Computed values

According to GAM, cubic Bi3In4Sb (P-43m) has an energy relative to the composition-weighted average of InSb and InBi in their F-43m forms of 5.741 meV/atom.

According to LAK, In4BiSb3 (P-43m) (remark: doubtful: it includes the strain energy of another functional's geometry) has an energy relative to the composition-weighted average of InSb and InBi in their F-43m forms of 5.741 meV/atom.